| compound | symmetry | case | method | remark | result |
|---|---|---|---|---|---|
| BaCuAs | I41md | (100) surface, 4.4 Å film | DFT-HSE06 | - | CBM depth below vacuum 1.27 eV |
| Pb3Cd5S6Te2 | Cm | - | B3LYP | - | calculated maximum gap around the Fermi energy 1.989 eV; calculated E_LUMO − E_HOMO 1.989 eV |
| Cd1 Se4 Te1 Zn4 | R3m, no. 160 | (11-20) surface, 8.2 Å film | DFT-PBEsol | - | CBM depth below vacuum 3.88 eV |
| Co3 Pt5 | P4/mmm, no. 123 | (110) surface, 7.6 Å film | BEEF-vdW | - | density of states within about 0.2 eV of the Fermi energy 1.281 states/eV per atom; spin polarization around the Fermi energy -52.96 %; max. atomic spin moment ms 2.056 Bohr magnetons |
| Co2 Ga3 Rh1 Zr3 | P-62m, no. 189 | - | DFT-PBEsol | - | formation energy -0.69 eV atom⁻¹ |
| As1 U1 | Fm-3m, no. 225 | (001) surface, 11.4 Å film | DFT-PBEsol | - | density of states within about 0.2 eV of the Fermi energy 2.785 states/eV per atom; spin polarization around the Fermi energy 78.40 %; max. atomic spin moment ms 2.021 Bohr magnetons |
| Ruddlesden-Popper Ba2SnO4 | I4/mmm, no. 139 | lithium-for-tin substitution (LiSn), 1 in 5 | PBE0 | - | calculated maximum gap around the Fermi energy 2.950 eV; calculated E_LUMO − E_HOMO 0.000 eV; total spin magnetic moment of the cell 3 Bohr magnetons; max. atomic spin moment ms 0.839 Bohr magnetons |
| Ba1 Bi2 Pd1 Rh1 | P21/m, no. 11 | - | DFT-PBEsol | - | Debye temperature (elastic) 180.1 K |
| Fe7 Ta6 | R-3m, no. 166 | - | DFT-r2SCAN | - | total magnetic moment per atom 1.03 μ_B/atom |
| Al2 As1 Sb1 | R-3m, no. 166 | tellurium-for-antimony substitution (TeSb), 1 in 13 | r2SCAN+SOC | - | density of states within about 0.4 eV of the Fermi energy 0.323 states/eV per atom |
| Sr4 Zn1 | I4/m, no. 87 | (101) surface, 14.9 Å film | vdW-DF3-opt1 | - | workfunction 2.65 eV |
| Ag1 Al3 Ni1 | R3m, no. 160 | - | EAM (force field) | - | volume per atom 15.7 Å3/atom |
| ZrPdIn2 | Cmcm | (001) surface, 3.5 Å film | HISS | - | calculated VBM–CBM gap 0.00 eV |
| Ga4NP2As | Cm | S substituting for P (site 2 of 4), 1 in 12 | r2SCAN+SOC | doubtful: it includes the strain energy of another functional's geometry | substitutional energy 0.36 eV |
| ZrTiPd2Cu2In2 | P-4m2 | - | OFR2 | - | density of states within about 0.4 eV of the Fermi energy 0.467 states/eV per atom |
| RhCo3N | Pm-3m | neutral N vacancy, 40-atom cell, from the pure elements | PET-OMat-S (machine-learned potential) | - | energy of formation 0.12 eV |
| KLaGeSe4 | P21 | neutral K interstitial, 28-atom cell | DFT-r2SCAN | - | maximum atomic displacement in the host lattice 0.819 Å |
| Nb4V2C3 | P31m | (10-10) surface, 13.7 Å film | HISS | - | calculated VBM–CBM gap 0.00 eV |
| Ba1 Ca3 Pd1 | P63/mmc, no. 194 | - | DFT-PBEsol | - | formation energy -0.27 eV atom⁻¹ |
| Nb1 Pd2 Si2 W1 | P21/m, no. 11 | (010) surface, 3.7 Å film | vdW-DF-cx | - | workfunction 4.63 eV |
| C1 Mo1 N4 Nb4 | P3m1, no. 156 | neutral vacant niobium site (VNb) (site 1 of 4), 40-atom cell | DFT-r2SCAN | - | average outward relaxation of the first-neighbor shell around the defect 0.064 Å; maximum atomic displacement in the host lattice 0.155 Å |
| Ge1 Nb5 | Cmmm, no. 65 | - | r2SCAN+SOC | - | volume per atom 17.5 Å3/atom |
| Ag1 Cu2 Mg1 | I4/mmm, no. 139 | (100) surface, 3.8 Å film | EAM (force field) | - | surface formation energy 0.86 J/m² |
| Hf2 S1 | P-3m1, no. 164 | (11-20) surface, 5.1 Å film | DFT-HSE06 | - | workfunction 3.51 eV |